Crystal, Case, Functional, Remark, Result
amorphous In-Ga oxide (In:Ga = 1:2), metal with a share of the trapped electrons at an O vacancy holding one H (charge -1; with two electrons trapped on metals), LAK ΔSCF on r²SCAN geometries, not checked against measurements; a learned potential made the glass; some sites may ionize in a larger cell; some sites aren't minima in HSE06; some sites include a lasting rearrangement of the glass; most sites are probably less stable than at charge +1, 1σ of the In 3d CLS (N = 28 sites with In as that atom) 0.28 eV
amorphous In-Ga-Zn oxide (In:Ga:Zn = 1:2:1), nearest metal to an H on metal at an O vacancy holding one H (charge -1; with two electrons trapped on metals), r²SCAN ΔSCF, not checked against measurements; a learned potential made the glass; some sites may ionize in a larger cell; most sites are probably less stable than at charge +1, 1σ of the In 3d CLS (N = 4 sites with In as that atom) 0.09 eV